DFT results

Calculations on silicon ditelluride [P21/c] with r²SCAN+rVV10 yield an elastic constant (C11) of 23.3 GPa, an elastic constant (C12) of 11.1 GPa, an elastic constant (C13) of 1.0 GPa, an elastic constant (C22) of 19.9 GPa, an elastic constant (C23) of 12.7 GPa and an elastic constant (C33) of 47.4 GPa. Calculations on Ag2BrClF [C2/m] with r²SCAN+rVV10 yield a mean Bader charge (Ag) of 0.79 e, a mean Bader charge (Br) of -0.39 e, a mean Bader charge (Cl) of -0.48 e and a mean Bader charge (F) of -0.72 e. With DFT-r2SCAN, we obtain for FeBe12 [I4/mmm] an energy of formation of 0.0 eV/atom. With DFT-r2SCAN, we obtain for PdCrO4 [Cmcm] a mean electron mass of 2.70 m_e. With DFT-r2SCAN, we obtain for ordered Sr0.5Ca0.5Sn3 [R-3m] a colour CIELAB (L*) of 88, a colour CIELAB (a*) of 0.00, a colour CIELAB (b*) of 1 and a colour CIELAB (C*) of 1. Calculations on ScCr2C2 [Fddd] with DFT-r2SCAN yield a volume of 11 Å³/atom. With DFT-r2SCAN, we obtain for Ti3Nb2Al3 [Immm] a bulk modulus of 129 GPa. Calculations on Ca3Pt3Zn [Cmcm] with DFT-r2SCAN yield a mean Bader charge (Ca) of 1.38 e, a mean Bader charge (Pt) of -1.44 e and a mean Bader charge (Zn) of 0.17 e.